crystal & space group & case & method & result \\
\hline
Si2N2O & Cmc21 & N on O's site next to a vacancy of O, charge 0, spin 1/2, about Cs symmetry, nucleus: Si with 1 O at 1.62 Å and 3 N at 1.72 to 1.73 Å, 3.85 Å from the atom with the most spin, mean of 2 alike & DD-PBE0 on HSE06 geometries & net spin on the atom (in its Voronoi cell) 0.000 electrons \\
RuAl & Pm-3m & randomly placed Ru vacancies, 6.1 per 100 lattice sites, or 12% of the Ru sites & DFT-PBEsol & typical distance from Ru to the nearest Ru 2.94 Å; typical distance from Ru to the nearest Al 2.55 Å; typical distance from Al to the nearest Al 2.93 Å \\